Computed values

When the gas-phase reaction Mo(NEtMe)5 → Mo(NHMe)(NEtMe)4 + C2H4 is calculated with PBE0-D3(BJ) (remark: not checked against measurements), the reaction enthalpy change, ΔH_rxn (298 K) is 77.5 kJ/mol and the ΔS_rxn at 298 K and 1 bar is 158 J/(mol K).

We ran RPBE on Ir2 cluster on Co(0001) (most stable of the structures adsorbed flat) and found that its shortest Ir-Ir bond length in the cluster is 2.56 Å, its shortest bond length to surface Co is 2.35 Å, its Σq_Bader over the cluster atoms is -0.74 e, its cluster-projected net spin moment, Hirshfeld scheme is 2.6 μ_B and its energy to detach the cluster from the support with its shape held frozen (positive if bound) is 7.01 eV.

We ran r2SCAN+rVV10 on tetragonal (P4mm) PbTiO3(001) sandwiched between SrO-terminated SrVO3(001) electrodes under short-circuit conditions (17 cation planes thick, ending in TiO2, cubic perovskite SrVO3 strained to fit the film, abrupt single-domain model, at the interface that the polarization points toward) (remark: not checked against measurements) and found that its areal density of contacts between titanium in the film and oxygen in the electrode is 6.6 per nm², its min. contact length (film Ti to electrode O) is 1.84 Å, its average Ti–O contact length (Ti in the film, O in the electrode) is 1.84 Å, its areal density of contacts between oxygen in the film and strontium in the electrode is 26.6 per nm², its min. contact length (film O to electrode Sr) is 2.86 Å and its average O–Sr contact length (O in the film, Sr in the electrode) is 2.86 Å.

When a C atom occupying an O lattice site paired with H at an interstitial site in β-gallia in C2/m, monoclinic (charge +3, at a 3-fold site of O, C1 but nearly Cs symmetry, atom: the defect's C, with 1 H, 2 O and 1 Ga as neighbours) is calculated with r2SCAN meta-GGA, the on-site force constant along the stiffest axis (all other atoms fixed) is 53.5 eV/Å², the on-site IFC (intermediate axis, other atoms fixed) is 33.3 eV/Å² and the self-force constant along the softest principal axis with the rest of the lattice frozen is 21.4 eV/Å².